crystal  space group  functional  calculated band gap [eV]  experiment
NbS2Cl2  C2/m  G0W0 with spin-orbit coupling  2.72  band gap 1.89 eV (single crystal, 298 K, indirect, optical absorption)